Computed values

transition-state theory on r2SCAN+rVV10 run on amorphous HfO2 with 6.7 OH per nm², reaction O-H* + ZrCp(NMe2)3 → O-Zr(C5H5)(NMe2)2* + HNMe2 (ZrCp(NMe2)3 = (cyclopentadienyl)tris(dimethylamido)zirconium) at a full inhibitor layer of aniline (bound by aniline + OH* → C6H6N* + H2O; 4.2 per nm²), 1.19 nm² cell, gas at 10 Pa (remark: not checked against measurements; a surface atom is drawn up, over an unknown barrier; from a constrained structure, not a true saddle; one patch of a glass that a learned potential made; with estimated vibrations) finished: common logarithm of the net per-site reaction rate in s⁻¹ at 150 °C, competition from other reactions ignored = -22.7, common logarithm of the net per-site reaction rate in s⁻¹ at 250 °C, competition from other reactions ignored = -19.4, common logarithm of the net per-site reaction rate in s⁻¹ at 350 °C, competition from other reactions ignored = -17.1
transition-state theory on optB88-vdW//r2SCAN+rVV10 run on bare Cu(111) surface, reaction Mn(iPr-amd)2 → C16H33MnN4* + H* (by C-H scission; Mn(iPr-amd)2 = bis(N,N'-diisopropylacetamidinato)manganese), surface cell area 1.48 nm², p = 10 Pa (remark: r2SCAN+rVV10 missed its lab check on sticking probabilities; assumes that the H is carried off; crowded by its periodic images; the adsorbed molecule has a nearly broken bond; with estimated vibrations) finished: common logarithm of the net per-site reaction rate in s⁻¹ at 150 °C, competition from other reactions ignored = 2.0, common logarithm of the net per-site reaction rate in s⁻¹ at 250 °C, competition from other reactions ignored = 4.0, common logarithm of the net per-site reaction rate in s⁻¹ at 350 °C, competition from other reactions ignored = 4.0, common logarithm of the net per-site reaction rate in s⁻¹ at 450 °C, competition from other reactions ignored = 3.6
transition-state theory on optB88-vdW//r2SCAN+rVV10 run on α-cristobalite SiO2(101) with 4.9 single silanols per nm², reaction O-H* + Mo(PhEt)2 → O-Mo(PhEt)(PhEt·H)* (Mo(PhEt)2 = bis(ethylbenzene)molybdenum), 1.63 nm² cell, gas at 10 Pa (remark: r2SCAN+rVV10 missed its lab check on sticking probabilities; a lower path may exist; the product can fall back, so it assumes a further step that takes 1 s) finished: common logarithm of the net per-site reaction rate in s⁻¹ at 150 °C, competition from other reactions ignored = -5.6, common logarithm of the net per-site reaction rate in s⁻¹ at 250 °C, competition from other reactions ignored = -7.5, common logarithm of the net per-site reaction rate in s⁻¹ at 350 °C, competition from other reactions ignored = -8.8, common logarithm of the net per-site reaction rate in s⁻¹ at 450 °C, competition from other reactions ignored = -9.7
transition-state theory on rev-vdW-DF2//r2SCAN+rVV10 run on TiN(111) with a full monolayer of O at the next-layer N lattice sites and 1/3 ML H bonded to O, reaction O-H* + Hf(MeCp)2Me2 → O-Hf(MeCp)Me2* + MeCpH (Hf(MeCp)2Me2 = dimethylbis(methylcyclopentadienyl)hafnium), surface cell area 1.62 nm², p = 10 Pa (remark: this method missed its lab check on sticking probabilities; a higher saddle may lie on the way; an unconfirmed saddle; with estimated vibrations) finished: common logarithm of the net per-site reaction rate in s⁻¹ at 150 °C, competition from other reactions ignored = -9.5, common logarithm of the net per-site reaction rate in s⁻¹ at 250 °C, competition from other reactions ignored = -8.0, common logarithm of the net per-site reaction rate in s⁻¹ at 350 °C, competition from other reactions ignored = -6.9, common logarithm of the net per-site reaction rate in s⁻¹ at 450 °C, competition from other reactions ignored = -6.2
transition-state theory on optB88-vdW//r2SCAN+rVV10 run on bare W(110), reaction HfCp(NMe2)3 → Hf(C5H5)(NMe2)2* + NMe2* (HfCp(NMe2)3 = (cyclopentadienyl)tris(dimethylamido)hafnium) at a full inhibitor layer of butyltrihydroxysilane (bound by Si(nBu)(OH)3 → SiC4H11O3* + ½ H2; 5.4 per nm²), less one molecule per cell,, 1.48 nm² cell, gas at 10 Pa (remark: not checked against measurements; from a constrained structure, not a true saddle; the final products' energy is unknown; the reference layer relaxed to a lower form; with estimated vibrations) finished: common logarithm of the net per-site reaction rate in s⁻¹ at 150 °C, competition from other reactions ignored = -104.6, common logarithm of the net per-site reaction rate in s⁻¹ at 250 °C, competition from other reactions ignored = -86.0, common logarithm of the net per-site reaction rate in s⁻¹ at 350 °C, competition from other reactions ignored = -73.3